{"formula": "amorphous Al2O3 with a surface OH density of 7.2 nm⁻²", "case": "band of the O-H stretch of OH bonded to two Al (the 2nd highest in wavenumber of 3 such; one mode per cell), lateral cell size 1.1 nm²", "xc": "DFT-PBEsol", "remark": "not checked against measurements; one small patch, and a learned potential made the glass; rough, from few k-points", "in-plane IR intensity per cell (x + y) [km/mol]": 38}
{"formula": "molybdenum disilicide", "sg": "I4/mmm", "case": "C11b structure, uniaxial compression along [100], all other stress components relaxed", "xc": "DFT-r2SCAN", "Si–Si distance for the most elongated neighbor pair under 10% compressive strain [angstrom]": 2.634}
{"formula": "2-atom Cu cluster on Ru(0001), with a full layer of H in fcc hollows", "case": "without surface reaction", "xc": "r2SCAN+rVV10", "remark": "this method missed its lab check; rests on an intact structure that is metastable against reacting with the surface", "energy of the heaped or upright form less the flat-lying form [eV]": 1.56}
{"formula": "SiI3 adsorbate on Mo3Si(110), Si-terminated", "xc": "r2SCAN+rVV10//rev-vdW-DF2", "remark": "the same calculation in rev-vdW-DF2 missed its lab check", "formation energy relative to HI(g), SiH4(g) and H2(g) [eV]": -4.32}
{"formula": "single Cu adatom at a close-packed step on Cu(100) with Ti in every other edge site", "xc": "transition-state theory on RPBE with PBEsol's prefactor", "remark": "the same calculation in r2SCAN+rVV10 missed its lab check on barriers; the added element's arrangement is assumed", "Γ_hop per path on the terrace at 25 °C [s⁻¹]": 3300, "Γ_hop per path on the terrace at 100 °C [s⁻¹]": 220000, "Γ_hop per path on the terrace at 250 °C [s⁻¹]": 2.6e+07, "Γ_hop per path on the terrace at 400 °C [s⁻¹]": 3.6e+08}
{"formula": "gas-phase reaction CdCl2 → CdCl + Cl", "xc": "a collision-limit estimate on CCSD(T)//PBE0-D3(BJ)", "remark": "not checked against measurements", "upper bound on log10(k∞/s⁻¹) at 200 °C": -24.2, "upper bound on log10(k∞/s⁻¹) at 300 °C": -17.0, "upper bound on log10(k∞/s⁻¹) at 400 °C": -11.9}
{"formula": "a-InGaZnO (In:Ga:Zn = 3:2:1)", "case": "O atom (bonded to 2 In and 1 Ga; to 2 In and 2 Ga without the defect; 2.56 Å from the defect) at an O vacancy (charge +2; the missing O was bonded to 4 In; nearest metals In at 2.4 Å, In at 2.6 Å, In at 2.6 Å, In at 2.7 Å and Ga at 3.8 Å)", "xc": "HSE06 on r2SCAN geometries", "remark": "such values missed their lab check; a learned potential made the glass", "¹⁷O QCC (C_Q) [MHz]": 4.97}
{"formula": "Ti diffusing along the (10-11) grain boundary with symmetric tilt about [1-210] in hexagonal close-packed Ti", "xc": "DFT-PBEsol", "remark": "the same calculation in r2SCAN missed its lab check", "activation energy for diffusion along [1-210] (including any defect formation energy) [eV]": 1.59, "activation energy for diffusion along [10-1-2] (including any defect formation energy) [eV]": 2.46}
{"formula": "amorphous gallium-zinc oxide (1:2 Ga:Zn)", "case": "Zn atom (neighbours O at 1.90, 1.92 and 1.93 Å; nearest metal Zn at 2.94 Å; 2.36 Å from the defect) at an O vacancy (charge +1; the missing O was bonded to 4 Zn; nearest metals Zn at 1.8 Å, Zn at 2.4 Å, Zn at 2.5 Å, Zn at 2.5 Å and Ga at 3.2 Å)", "xc": "LAK on r2SCAN geometries", "remark": "a learned potential made the glass; this form is never the stable one in HSE06", "atomic s spin population ρ_s in the PAW sphere [electrons]": 0.005, "p-orbital spin population in the atom's PAW sphere [electrons]": 0.016, "d-projected spin population within the atomic PAW sphere [electrons]": 0.017}
{"formula": "BCl3 adsorption complex on an isolated two-dimensional WSe2 single layer", "case": "undissociated, 0.66 molecules/nm²", "xc": "RPBE-D3//r2SCAN+rVV10", "remark": "not checked against measurements", "E_ads (negative for stable adsorption) [eV]": -0.41}
{"formula": "dried amorphous SiO2, with strained, exposed Si and 1.4 free OH per nm²", "case": "reaction O-H* + PH3 → O-PH2* + H2, 1.45 nm² cell", "xc": "optB88-vdW//r2SCAN+rVV10", "remark": "not checked against measurements; one patch of a glass that a learned potential made; other bonds change too; the slab has a lower form", "reaction energy before product desorption, relative to the separated reactants [eV]": -0.02, "energy of the separated products relative to the separated reactants [eV]": 0.02, "ΔE_des (gaseous product) [eV]": 0.04}
{"formula": "second intermediate in the aqueous cleavage of the Si-O bond of SiF3-OSiH3 (a cluster model of SiO2) by two HF", "case": "3 further explicit waters, etchant at 1 mol/L, its parts already together, associative path; at this point: adduct", "xc": "ωB97M-V/SMD//B3LYP-D4", "Wiberg bond index (WBI) for the Si-O bond to the departing group": 0.37, "IAO atomic charge at the Si centre [e]": 2.01, "charge of the departing O atom in the intrinsic atomic orbital basis [e]": -0.83}
{"formula": "clean (110) surface of tungsten", "case": "reaction Ru(tmm)(CO)3 → C7H5O3Ru* + H* (by C-H scission; Ru(tmm)(CO)3 = tricarbonyl(trimethylenemethane)ruthenium) at a full inhibitor layer of butanal (bound by butanal → C4H7O* + ½ H2; 4.0 per nm²), 1.48 nm² slab cell, gas phase at 10 Pa", "xc": "transition-state theory on rev-vdW-DF2//r2SCAN+rVV10", "remark": "not checked against measurements; an unconfirmed saddle; the inhibitors move aside, over an unknown barrier; with estimated vibrations", "common logarithm of the forward reaction rate coefficient (per second, from the adsorbed state) at 250 °C": -8.6}
{"formula": "c-silicon", "case": "(B_Si + Te_Si) complex, charge +1, C3v symmetry, local vibrational mode: the only one, 2-fold degenerate", "xc": "DFT-r2SCAN", "Δω_harm (¹¹B→¹⁰B at defect B) [cm⁻¹]": 24.9}
{"formula": "gas-phase dissociation MoMeF⁺ → MoMe + F⁺", "xc": "ωB97M-V//ωB97X-D3(BJ)", "remark": "not checked against measurements", "dissociation energy at 0 K [eV]": 14.73}
{"formula": "+2 charged peroxide defect (self-trapped holes) in amorphous indium gallium zinc oxide (In:Ga:Zn = 5:1:6)", "case": "on atoms at most a few Å from an O site at the VB maximum, starting Zn–O bond distances 1.87/1.87/1.93 Å", "xc": "DD-PBE0", "remark": "a learned potential made the glass; not checked against measurements, and a related check on crystals missed; one site in one model", "(2+/0) thermodynamic transition level below the conduction band edge [eV]": 1.75, "(2+/0) thermodynamic transition level above the valence band edge [eV]": 1.07}
{"formula": "interstitial Ru in amorphous MgSiO3", "case": "for q = 0, averaged over cells with only the lowest-energy site of each counted", "xc": "DFT-r2SCAN", "remark": "a learned potential made the glass", "Bader charge on the Ru atom [e]": 0.10, "total magnetic moment [Bohr magnetons]": 2}
{"formula": "platinum", "sg": "Fm-3m", "case": "migration of the fluorine interstitial", "xc": "PBEsol on rescaled r2SCAN geometries", "remark": "not checked against measurements; run without spin, though r2SCAN would give the crystal moments", "migration barrier for 3D diffusion without ZPE correction [eV]": 0.73, "3D diffusion barrier with r2SCAN zero-point correction [eV]": 0.72}
{"formula": "nitrogen substituting for oxygen in amorphous InGaZnO4 with a low density of 5.24 g/cm³", "case": "on a threefold-coordinated O site with Ga (1.81, 1.85 Å) and Zn (2.01 Å) neighbors in the pristine host", "xc": "DFT-HSE06", "remark": "a learned potential made the glass; not checked against measurements, and a related check on crystals missed; a single hole may be bound too weakly; one site in one model; may include the glass's own relaxation; includes a lasting rearrangement of the glass", "(0/−) thermodynamic transition level below the conduction band edge [eV]": 0.64, "(0/−) thermodynamic transition level above the valence band edge [eV]": 1.85}
{"formula": "β-Si3N4(0001) with 6.0 NH2 and 6.0 NH per nm²", "case": "etch step (*N)2(*NH)HfF + H2O(g) → (*N)2HfF(OH)···*NH2 (H2O adding across the Hf-N back bond (to *NH); Hf in place of the reacting Si atom; the site also has a dative bond to *NH), 1.50 nm² cell", "xc": "HSE06-D3(BJ)//r2SCAN+rVV10 with a ωB97M-V cluster correction", "remark": "r2SCAN+rVV10 missed its lab check on barriers", "activation barrier relative to the adsorbed reactants [eV]": 0.59, "transition-state energy relative to the separated reactants [eV]": -0.15, "E_a,rev [eV]": 0.90}
{"formula": "Cu5 cluster adsorbed on the clean (-111) surface of monoclinic ZrO2", "case": "without surface reaction", "xc": "r2SCAN+rVV10", "remark": "this method missed its lab check", "energy of the heaped or upright form less the flat-lying form [eV]": 0.58}
{"formula": "amorphous indium-zinc oxide (2:1 In:Zn)", "case": "In atom (bonded to 5 O at 2.09 to 2.19 Å), pristine structure from quench run 1", "xc": "r2SCAN with semicore states", "remark": "such values missed their lab check, which had only other elements; a learned potential made the glass; the sign means little, as η is near 1", "nuclear quadrupole interaction constant C_Q(¹¹⁵In) [MHz]": -263}
{"formula": "wurtzite-type AlN with boron substituted on 16.7% and gadolinium on 16.7% of the cation sites", "case": "no applied stress, one SQS realization with cell contents Al32B8Gd8N48", "xc": "DFT-HSE06", "remark": "the same calculation in r2SCAN+rVV10 missed its lab check", "electromechanical coupling factor kt² [%]": 7.8}
{"formula": "H penetration TS at NiSi(111) (Ni/Si-terminated)", "case": "axes b < a < c, 1.3 H atoms/nm², between its most stable site on the surface and that up to 2.15 Å deep", "xc": "rev-vdW-DF2", "max. host atom displacement [angstrom]": 0.31, "host-lattice strain energy [eV]": 0.22}
{"formula": "fluorite-type cobalt disilicide", "case": "Al_Co center", "xc": "DFT-r2SCAN", "remark": "not checked against measurements", "diagonal component of the isotropic elastic dipole tensor, P_11 = P_22 = P_33 (positive for lattice expansion) [eV]": 13.0}
{"formula": "bare C54-TiSi2(001)", "case": "C atom (bonded to H and 2 O, and to Si of the surface) of intact adsorbed HCOOH, coverage 0.64 per nm²", "xc": "r2SCAN on r2SCAN+rVV10 geometries", "remark": "the thin slab distorts; the surface is metastable, as it has a lower form", "ground-state Bader charge of C [e]": 0.37, "QTAIM charge of C in the presence of the core hole, including the hole's charge [e]": -0.29, "Bader electrons gained by the adsorbate upon core-hole creation (overestimates the charge transfer)": 0.49}
{"formula": "otherwise clean Si(001) 2×1 surface with one substitutional C atom dimerised with the first atom", "case": "reaction Cl* + H* → HCl(g) (recombinative desorption) at neighbouring atoms of two dimers in one row (Si-Cl and Si-H), 2.36 nm² slab cell", "xc": "RPBE//r2SCAN+rVV10", "remark": "r2SCAN+rVV10 missed its lab check on barriers; no saddle was found", "activation energy relative to the initial point of the path [eV]": 1.94, "energetic span δE, max(E_j − E_i) with state j after state i, desorption included [eV]": 1.98}
{"formula": "AlN(0001) surface with 3/4 of the topmost Al atoms terminated by NH2 and the remaining 1/4 by NH3", "case": "C atom (bonded to 3 H and Al; one of 3 alike) of intact adsorbed AlMe3, surface concentration Γ = 1.00 nm⁻²", "xc": "r2SCAN ΔSCF on r2SCAN+rVV10 geometries", "remark": "its lab check passed, but had no case like this; the slab has an unscreened polarization field; the slab's own field lowers the top's lines by roughly 0.55 eV against the substrate's", "C 1s binding energy (referenced to the vacuum level of the adsorbate-free surface, calibrated to one measured line) [eV]": 287.02}
{"formula": "polar orthorhombic (Pca21) HfO2 with Ce on 6.25% of the cation sites", "case": "(111) film at +2% biaxial strain, one quasi-random Hf30Ce2O64 cell, uniform polarization reversal with oxygen crossing the cation planes, through Pbcm", "xc": "DFT (LDA)", "remark": "not checked against measurements", "energy barrier for polarization reversal [meV per formula unit]": 176.4, "energy difference between the reversed and initial states at fixed dopant positions [meV per formula unit]": -6.5, "half the switched polarization along c [μC/cm2]": 71.9}
{"formula": "[Ru(C4H4O6)(H2O)3] (solvent: water)", "case": "octahedral, singlet, ligand bound by 1 alcohol OH and 2 carboxyl O, protonated at alcohol O and coordinated alcohol O; ligand, in any protonation state: L-tartrate", "xc": "ωB97M-V/SMD//B3LYP-D4 with 12 explicit outer waters", "remark": "a structure keeps a stray imaginary mode", "total IAO charge on the outer water molecules [e]": 0.21}
{"formula": "hydrogenated amorphous SiCN with 39 atomic percent hydrogen (simulated as Si36N22C28H54)", "case": "reaction Si-CH3 + CH3OH → Si-OCH3 + CH4 of one molecule with one Si-CH3 bond, for a single 1.86 Å bond selected for a low-lying final state, target Si attached to 1 H, 2 N and 1 C, leaving C to 3 H and 1 Si at 105°, 107° and 120° to the bond", "xc": "r2SCAN+rVV10", "remark": "this method missed its lab check on reaction energies; the glass is a bond-switching model", "reaction energy (relative to the gas-phase molecule and pristine glass, by-product in the gas phase, negative if exothermic) [eV]": -1.56}
{"formula": "gas-phase reaction Zn(C2H5)(acac) → Zn(C2H5) + acac", "case": "acac: acetylacetonate", "xc": "a collision-limit estimate on CCSD(T)//PBE0-D3(BJ) with Lindemann falloff", "remark": "not checked against measurements", "log10 of the upper-bound rate coefficient in s⁻¹ (300 °C, 100 Pa N2 buffer gas)": -17.9}